We ran SevenNet-l3i5+D3(BJ) (machine-learned potential) on In₂Ga₄PAs₅ in Pmm2 (uniaxial strain ε = -3.6% along [001]) (remark: without LO-TO splitting) and found that its highest Γ-point phonon frequency is 351 1/cm.